Computed values

compound & space group & system & theory & mean density of states in a window of roughly ±0.4 eV centred on E$_F$ [states/eV per atom] & defect pairing energy (negative when pairing is favourable) [eV] \\
\hline
GaAl$_5$Ag$_3$Pd$_3$La$_3$ & No. 3 & dopants far apart & DFT-r2SCAN & 0.608 & 0.030 \\